Within r2SCAN, a single interstitial In atom in a-Al3O3N (charge state +1, averaged over cells) (remark: not checked against measurements; a learned potential made the glass) is found to have a barrier to migrate 10 Å from its lowest site of 3.74 eV.